We ran r2SCAN on orthorhombic Sc2AuZn3 (space group Fmmm, orthorhombic) and found that its 400–700 nm absorption cross section per volume of a sphere in water in the small-particle limit is 23 μm²/μm³ and its 700–1350 nm absorption cross section per volume of a sphere in water in the small-particle limit is 6.2 μm²/μm³. When tetragonal Ba2Au3GaSb4 (space group P-4m2, tetragonal) is calculated with r2SCAN+rVV10, the average Bader volume of Ba is 27.3 Å3, the average Bader volume of Au is 26.6 Å3, the average Bader volume of Ga is 20.8 Å3 and the average Bader volume of Sb is 27.9 Å3. When tetragonal Ni3PtGe2 (space group P4mm, tetragonal) is calculated with r2SCAN, the formation energy is -0.3 eV atom⁻¹. We ran r2SCAN+rVV10 on hexagonal CsCeSeS (space group P-6m2, hexagonal) and found that its n-type DOS effective mass is 1.4 m0, its effective DOS Nc (T = 300 K) is 4.1e+19 per cm³, its energy separation to the next conduction band of the same spin is 0.07 eV, its energy separation to the opposite-spin conduction band minimum is 0.14 eV, its mh* is 43 m0 and its density of states effective mass of holes is 21 m0. We ran r2SCAN on monoclinic Sr2PdAu (space group P21/m, monoclinic) and found that its mean Bader charge on strontium atoms is 1.34 e, its mean Bader charge on palladium atoms is -1.34 e and its mean Bader charge on gold atoms is -1.33 e. We ran r2SCAN on monoclinic Zr6GeAs3P2 (space group C2/m, monoclinic) and found that its L* value is 73, its CIELAB red-green coordinate a* is 2, its color parameter b* is -1 and its C* value in CIELAB color space is 2. When CaY5Mg6 (space group Immm) is calculated with r2SCAN, the closest Y–Mg contact distance is 3.29 Å and the closest Ca–Mg contact distance is 3.35 Å. When the 155Gd Mössbauer spectrum of tetragonal CsGdSe4 (space group P4/nbm, tetragonal) is calculated with r2SCAN+rVV10, the Gd isomer shift relative to the SmPd3 source is 0.58 mm/s, the Gd quadrupole interaction eQV_zz is 1.44 mm/s, the EFG tensor eigenvalue Vzz for Gd is 3.26 ×10²¹ V/m² and the EFG asymmetry parameter η at the Gd site is 0.00. When tetragonal SrCaSi2P4 (space group I-4, tetragonal) is calculated with r2SCAN, the formation energy is -0.8 eV atom⁻¹. When triclinic C9H8N2O6 (space group P-1, triclinic) is calculated with r2SCAN+rVV10, the elastic constant C11 is 49.3 GPa, the elastic constant C12 is 17.1 GPa, the elastic constant C13 is 10.0 GPa, the elastic constant C22 is 33.1 GPa, the elastic constant C23 is 14.9 GPa and the elastic constant C33 is 16.7 GPa. When TiW2Ru5B2 (space group P4/mbm) is calculated with r2SCAN, the formation energy is -0.4 eV atom⁻¹. When monoclinic C6H8CuIN2 (space group P21/c, monoclinic) is calculated with r2SCAN+rVV10 shifted to the HSE06 gap, the RI (long-wavelength limit) is 1.90, the optical permittivity ε_opt is 3.60, the refractive index n (λ = 589 nm) is 2.02, the long-wavelength birefringence is 0.230, the birefringence at 589 nm is 0.276 and the E_onset (direct absorption, α = 1/μm) is 2.32 eV. We ran r2SCAN on orthorhombic MgMn4Pd5 (space group Pmmm, orthorhombic) and found that its worst-axis resistivity scaling figure of merit ρ0 × λ is 41.5 ×10⁻¹⁶ Ω m². We ran r2SCAN+rVV10 on monoclinic LiSrGdSe3 (space group C2/m, monoclinic) and found that its closest Li–Se contact distance is 2.60 Å, its closest Gd–Se contact distance is 2.85 Å and its closest Sr–Se contact distance is 3.09 Å. When VSi2 (space group I4/mmm) is calculated with r2SCAN, the mean Bader charge on vanadium atoms is 0.88 e and the mean Bader charge on silicon atoms is -0.44 e. We ran r2SCAN+rVV10 on monoclinic MnCr2Te6 (space group C2/m, monoclinic) and found that its volume per atom is 26 Å³/atom.